Simulation summary

Formula, Symmetry, System, Method, Remark, Result
cotunnite-type CaH2, Pnma, "Fe on Ca's site, in the growth that favours it most", r2SCAN with HSE06 band edges, further charges may be stable, "formation energy (charge +4, Fermi level at VBM) -2.42 eV; formation energy (charge +3, Fermi level at VBM) -1.14 eV; formation energy (charge +2, Fermi level at VBM) -0.67 eV; formation energy (charge +1, Fermi level at VBM) 1.14 eV; formation energy (charge 0, Fermi level at VBM) 3.14 eV; formation energy (charge -1, Fermi level at VBM) 6.02 eV"
monoclinic silver metaborate, #9, "interstitial oxygen (O_i), in equilibrium with the host's decomposition products", r2SCAN with HSE06 band edges, further charges may be stable, "formation energy (charge -1, Fermi level at VBM) 1.47 eV; formation energy (charge -2, Fermi level at VBM) 3.21 eV"
SrGa2O4, Ama2, "(010) surface, ending in Ga2O2 over O, from the bulk band edges", r2SCAN meta-GGA, -, VBM depth below vacuum 7.3 eV
ZrNb3C4, R-3m, "(0001) surface, ending in half a plane of Zr over C", r2SCAN meta-GGA, -, out-of-plane displacement of outer zirconium atoms (positive away from the slab centre) -0.25 Å
sinhalite (MgAlBO4), -, "(110) facet, BO-terminated, with 2 O and O beneath, from the bulk band edges", HSE06 hybrid DFT, -, VBM depth below vacuum 8.9 eV
monoclinic Ca6AuN, #12, -, r2SCAN+rVV10, -, volume per atom 31 Å3/atom
(110) cubic Cs3SbO3 surface, #198, "O-terminated, with CsO2 beneath, from the bulk band edges", r2SCAN+rVV10, -, VBM depth below vacuum 4.1 eV
trigonal FrSc(SeO4)2, #147, "chlorine substitutional on oxygen (Cl_O), 2d position, fractional coordinates 1/3, 2/3, 0.13", r2SCAN with HSE06 band edges, -, zero-phonon energy for electron capture at a centre of charge 0 3.14 eV; structural relaxation energy after a defect of charge 0 captures an electron 1.50 eV; mean phonon energy of the q → q − 1 electron-capture transition with q = 0 60 meV; classical barrier for electron capture by multiphonon emission at a center of charge 0 0.44 eV; peak photon energy emitted if electron capture by the 0 charge state is radiative 1.63 eV; 300 K emission peak width (FWHM) for capture of a CBM electron by the 0 charge state 0.78 eV
monoclinic Ag2HgSnTe3S, #8, lanthanum substitutional on mercury (La_Hg), HSE06 hybrid DFT, -, (+1/0) level relative to the valence band maximum 0.55 eV; (+1/0) level's depth below the conduction band minimum 0.00 eV
SrGaTaO5, C2/c, Ga vacancy, r2SCAN with HSE06 band edges, further charges may be stable, (+3/+2) level relative to the valence band maximum 1.32 eV; (+3/+2) level's depth below the conduction band minimum 3.90 eV; (+2/+1) level relative to the valence band maximum 1.78 eV; (+2/+1) level's depth below the conduction band minimum 3.44 eV; (+1/−2) level relative to the valence band maximum 1.78 eV; (+1/−2) level's depth below the conduction band minimum 3.44 eV
cubic Zn4SeS3, #215, samarium substitutional on zinc (Sm_Zn), r2SCAN with HSE06 band edges, 4f levels left out, (+1/0) level relative to the valence band maximum 3.00 eV; (+1/0) level's depth below the conduction band minimum 0.03 eV; (0/−1) level relative to the valence band maximum 3.01 eV; (0/−1) level's depth below the conduction band minimum 0.02 eV
(001) orthorhombic Cu2Si surface, #71, "Cu-terminated, with Si beneath", r2SCAN meta-GGA, -, out-of-plane displacement of outer copper atoms (positive away from the slab centre) -0.28 Å